Simulation summary

ωB97M-V//r2SCAN+rVV10 gives AlMe3 adsorbed on hydroxylated α-Al2O3(0001), with 15.3 bridging OH per nm² (not dissociated, surface concentration 0.73E14 cm-2) (remark: not checked against measurements; counts from the monomer, though the vapour can be largely dimers) an adsorption energy (negative if bound) of -1.71 eV. RPBE-D3//r2SCAN+rVV10 predicts that NEt3 adsorbed on α-cristobalite SiO2(101) with 2.4 OSiMe3 and 2.4 OH per nm² (not dissociated, surface concentration 0.61E14 cm-2) (remark: not checked against measurements; distant slab atoms move, so it may depend on the cell's size; one of several forms of this termination) has an adsorption energy (negative if bound) of -0.49 eV. HSE06-D3//r2SCAN+rVV10 gives Hf(NEtMe)4 adsorbed on hydroxylated monoclinic HfO2(-111), with 2.3 terminal OH and 2.3 bridging OH per nm² (not dissociated, surface concentration 0.76E14 cm-2) (remark: not checked against measurements) an adsorption energy (negative if bound) of -2.58 eV. rev-vdW-DF2 predicts that HCOOH adsorbed on the Mo(110) surface precovered with 5.3 × 10^14 Cl atoms/cm² (A = 1.12 nm²) (remark: this method missed its lab check on clean surfaces; the layer rearranges into a higher form than its reference, and a lower one may exist) has an adsorption energy E_ads (negative = bound) of -1.03 eV and a change in adsorbate binding energy from the clean surface (positive = weakened, negative = strengthened) of 0.67 eV.